DFT results

Q: What does r²SCAN+rVV10 on rev-vdW-DF2 geometries give for single Au atom on free-standing monolayer 1H-TaS2 with a single Ta vacancy (remark: not checked against measurements; leaving the opening costs more; noisy, as this method makes the sheet falsely magnetic)?
A: The cross-layer diffusion barrier from the global-minimum site is 1.55 eV.

Q: What does HSE06+rVV10 on r²SCAN+rVV10 geometries give for one Pd atom on free-standing monolayer 1T-PtSe2 with one Pt vacancy (remark: not checked against measurements; may not be converged; a much deeper state that heals the lattice may be missing; the highest hop lies on one face, not in the crossing)?
A: The cross-layer diffusion barrier from the global-minimum site is 2.34 eV.